AgGaO2 (I-42d) by r²SCAN => Ag RMS displacement per axis at 298 K 0.165 angstrom, Ga RMS displacement per axis at 298 K 0.099 angstrom, O RMS displacement per axis at 298 K 0.117 angstrom
scandium thiophosphate (P-1, triclinic) by r2SCAN+rVV10 => Sc RMS displacement per axis at 298 K 0.113 angstrom, P RMS displacement per axis at 298 K 0.107 angstrom, S RMS displacement per axis at 298 K 0.119 angstrom
Er3Al2 (P42/mnm) by r²SCAN => Er RMS displacement per axis at 298 K 0.092 angstrom, Al RMS displacement per axis at 298 K 0.093 angstrom
CoSiF6 (R-3) by r2SCAN+U => Co RMS displacement per axis at 298 K 0.082 angstrom, Si RMS displacement per axis at 298 K 0.075 angstrom, F RMS displacement per axis at 298 K 0.103 angstrom
CoZrBr6 (C2/c) by r2SCAN+U+rVV10 => Co RMS displacement per axis at 298 K 0.142 angstrom, Zr RMS displacement per axis at 298 K 0.133 angstrom, Br RMS displacement per axis at 298 K 0.147 angstrom
wurtz-stannite Cu₂MnS₄Si by r²SCAN => Cu RMS displacement per axis at 298 K 0.122 angstrom, Mn RMS displacement per axis at 298 K 0.113 angstrom, Si RMS displacement per axis at 298 K 0.086 angstrom, S RMS displacement per axis at 298 K 0.095 angstrom
O₈RhSr₄Ta (Cmmm, orthorhombic) by r²SCAN => Sr RMS displacement per axis at 298 K 0.085 angstrom, Rh RMS displacement per axis at 298 K 0.050 angstrom, Ta RMS displacement per axis at 298 K 0.054 angstrom, O RMS displacement per axis at 298 K 0.094 angstrom
Fe₂KS₃ (Cmcm, orthorhombic) by r²SCAN => K RMS displacement per axis at 298 K 0.199 angstrom, Fe RMS displacement per axis at 298 K 0.124 angstrom, S RMS displacement per axis at 298 K 0.147 angstrom
NiCoFeF6 (P42nm) by r2SCAN+U => Ni RMS displacement per axis at 298 K 0.077 angstrom, Co RMS displacement per axis at 298 K 0.079 angstrom, Fe RMS displacement per axis at 298 K 0.080 angstrom, F RMS displacement per axis at 298 K 0.105 angstrom
LiMnO₄·3H₂O (P6₃mc, hexagonal) by r2SCAN+rVV10 => Li RMS displacement per axis at 298 K 0.139 angstrom, Mn RMS displacement per axis at 298 K 0.112 angstrom, O RMS displacement per axis at 298 K 0.142 angstrom, H RMS displacement per axis at 298 K 0.199 angstrom
B₂CoO₆Si (R-3, rhombohedral) by r2SCAN+U => Co RMS displacement per axis at 298 K 0.064 angstrom, Si RMS displacement per axis at 298 K 0.053 angstrom, B RMS displacement per axis at 298 K 0.060 angstrom, O RMS displacement per axis at 298 K 0.062 angstrom
Dy₂OS₂ (P2₁/c, monoclinic) by r²SCAN => Dy RMS displacement per axis at 298 K 0.075 angstrom, O RMS displacement per axis at 298 K 0.077 angstrom, S RMS displacement per axis at 298 K 0.084 angstrom
eulytite-type bismuth germanate by r²SCAN => Bi RMS displacement per axis at 298 K 0.084 angstrom, Ge RMS displacement per axis at 298 K 0.075 angstrom, O RMS displacement per axis at 298 K 0.113 angstrom
NiO₆PdY₂ (P2₁/c, monoclinic) by r2SCAN+U => Y RMS displacement per axis at 298 K 0.068 angstrom, Ni RMS displacement per axis at 298 K 0.064 angstrom, Pd RMS displacement per axis at 298 K 0.052 angstrom, O RMS displacement per axis at 298 K 0.077 angstrom
Ag₃P₁₁ (Cm, monoclinic) by r²SCAN => Ag RMS displacement per axis at 298 K 0.126 angstrom, P RMS displacement per axis at 298 K 0.090 angstrom
CaRhO3 (Cmcm) by r²SCAN => Ca RMS displacement per axis at 298 K 0.075 angstrom, Rh RMS displacement per axis at 298 K 0.052 angstrom, O RMS displacement per axis at 298 K 0.071 angstrom